Simulation summary

Q: What does LDA give for ordered Co2Ge0.5Si0.5 [P4/mmm] (fixed Pt4GeSi cell)?
A: The average DOS within approximately ±0.2 eV of the Fermi level is 1.972 states/eV per atom, the spin polarization near the Fermi level is -67.99 % and the maximum atom-resolved spin moment is 0.707 Bohr magnetons.

Task: estimate the WC result for MgGaB4 (magnesium gallium boride) [P6/mmm].
Answer: average DOS within approximately ±0.2 eV of the Fermi level 0.156 states/eV per atom